Computed values

bixbyite yttria, Fe incorporated on the Y sublattice, charge +1, spin 2, on the Y site with 6 O at a mean 2.28 Å, about Ci symmetry, nucleus: Y with 6 O at 2.23 to 2.33 Å, 4.01 Å from the atom with the most spin, mean of 2 alike / r²SCAN on HSE06 geometries (remark: hardly checked against measurements for such a metal; the isotropic part lacks core polarization) / ⁸⁹Y isotropic hyperfine coupling constant -0.56 MHz / ⁸⁹Y dipolar hyperfine coupling constant T (A∥ = A$_{iso}$ + 2T) -0.15 MHz